DFT results

MnPt12Zn3 in P4/mmm was studied in r²SCAN (remark: metallic, and in good metals electrons carry most of the heat), where its ratio of bulk to shear moduli (K/G) equals 2.91, its longitudinal speed of sound equals 4.33 km s⁻¹, its shear-wave speed c_s equals 2.10 km s⁻¹, its mean sound velocity v_m equals 2.36 km s⁻¹, its T_D equals 286 K and its minimum phonon thermal conductivity equals 0.79 W m⁻¹ K⁻¹.